crystal; system; method; remark; +1/0 trap level above the valence band edge of amorphous InGaZnO4 [eV]; energy from the +1/0 transition level up to the amorphous InGaZnO4 CBM [eV]; +1/0 trap level above the valence band edge of amorphous SiO2 [eV]; energy from the +1/0 transition level up to the amorphous SiO2 CBM [eV]
oxygen vacancy near the a-SiO2/a-InGaZnO4 interface (model 2); 2.1 Å into the amorphous InGaZnO4 from interface 2, at a site bonded to 1 Ga + 2 In + 1 Zn; DFT-HSE06; "one site in one model; a metastable level; the glass itself may hold the carrier; a charge may be bound only by the small cell; this method missed its lab check"; 2.60; 0.02; 3.34; 4.13